DFT results

compound & system & functional & remark & d$_{min}$(Zn–Ir), adsorbate Zn to surface Ir [Å] & d$_{min}$(N–Ir), adsorbate N to surface Ir [Å] & internal Zn-N bond length of the adsorbate [Å] & longest intra-adsorbate C-N bond length [Å] & r(C–C) within the adsorbate [Å] \\
\hline
Zn(Me-amd) adsorbed on Ir(111) & Me-amd: N,N'-dimethylacetamidinate & rev-vdW-DF2 & some starts fell apart, so it may be short-lived & 2.50 & 2.08 & 2.27 & 1.47 & 1.51 \\